[DFT-r2SCAN] rock salt ZnO with Na on 16.7% of the cation sites and Ga on 16.7% of the cation sites, stress-free, one quasi-random Zn32Na8Ga8O48 cell (remark: not checked against measurements): cell length a = 4.288 angstrom
[DFT-PBEsol] titanium-doped Hf0.25Zr0.75O2 in the polar Pca2_1 phase, Ti on 3.12% of cation sites, stress-free, one quasi-random Zr24Hf7TiO64 cell (remark: not checked against measurements): cell length a = 5.246 angstrom, unit-cell parameter b = 5.033 angstrom, c-axis length = 5.057 angstrom